First-principles data

Calculations on BaAl₂HfO₆ in P4/mmm with PBE yield a bulk modulus of 186 GPa.

Calculations on CoIr3Ni2Si3 in P3m1 with PBEsol yield a DOS within ~0.2 eV of EF of 0.787 states/eV per atom, a spin polarisation of the electronic states near the Fermi level of -8.24 % and a largest single-site spin moment (m_max) of 0.656 μ_B.

Calculations on Cu2NiPbS4 in I-4 (+1.6% uniaxial strain along [001]) with PBEsol yield a unit cell dimension a of 5.383 angstrom, a crystallographic density Dx of 5.654 g/cm^3, a mean nearest-neighbor separation of 2.252 angstrom, a shortest center-to-vertex distance in the S coordination polyhedron of 2.172 angstrom and a largest S–ligand distance in the first coordination shell of 2.267 angstrom.

With r²SCAN, we obtain for ReSSe in P-6m2 (remark: doubtful: it includes the strain energy of another functional's geometry) a formation energy from the elements of -0.18 eV atom⁻¹.